Q: What does DFT-PBEsol give for Li2Mg2TlGaO6 (space group C2) (-0.75% biaxial strain in the (001) plane)?
A: The mean atomic volume is 9.8 Å³ per atom.

Task: estimate the DFT-r2SCAN result for InGa2BSb3P (space group Cm) (+2% biaxial strain in the (010) plane) (remark: doubtful).
Answer: strain energy per atom 7.112 meV atom⁻¹